Task: estimate the r²SCAN+D3(BJ) result for a (001) slab of orthorhombic V3B3C (Cmcm, orthorhombic) (slab thickness = 7.4 Å).
Answer: near-Fermi-level density of states (DOS, window half-width ≈ 0.2 eV) 0.510 states/eV per atom

Q: What does DFT (PBEsol) give for Na_Ca (14-fold site) in hexagonal Ca5As3 (P63/mcm, hexagonal) (site fraction 1/20)?
A: The energy of substitution is 0.78 eV.

Q: What does r²SCAN0 give for W substituting for Ge in GeS2 (I-42d) (1 in 10)?
A: The computed energy gap between occupied and unoccupied states is 2.268 eV.

Task: estimate the hybrid DFT (HSE06) result for a (001) slab of pseudobrookite Sc2TiO5 (slab thickness = 10.0 Å).
Answer: computed direct gap Eg,dir 5.459 eV